Computed values

Crystal, Space group, System, Method, Result
Li4AuCuSb2, R3m, -, r²SCAN, enthalpy of formation -0.53 eV atom⁻¹
(010) orthorhombic ordered NiGe0.5Si0.5 surface, "Pmc2_1, no. 26", slab thickness = 5.6 Å, MACE-MPA-0 (machine-learned potential), surface energy γ 1.85 J m⁻²
monoclinic Hf2Ti3NbN6, "C2/m, no. 12", -, GGA-PBEsol, D(E) averaged from about 0.4 eV below to about 0.4 eV above EF 0.404 states/eV per atom
chalcopyrite copper gallium telluride, -, "neutral tellurium self-interstitial (Te_i), 32-atom simulation cell, with respect to the elemental phases", GGA-PBE, formation energy E_f 2.29 eV